DFT results

According to r2SCAN, Li2CoF6 (P4_2/mnm) has a heat of formation of -2.52 eV atom⁻¹.

At the r2SCAN level, BaCoN (P6_3/mmc) shows a heat of formation of -0.54 eV atom⁻¹.